First-principles data

| crystal | symmetry | theory | density [g/cm³] | mean distance to the nearest neighbour [Å] | lattice constant a [Å] | mean distance from the Cd site to its 8 nearest neighbours [Å] |
|---|---|---|---|---|---|---|
| tetragonal Fe$_{3}$GaCd$_{2}$ | P4/mmm | PBEsol | 8.991 | 2.634 | 2.729 | 2.766 |